We ran r2SCAN+D3(BJ) on ordered ZrSi0.5Ge0.5 (100) (Pmn21, orthorhombic) (film thickness 9.6 Å) and found that its WF is 3.5 eV.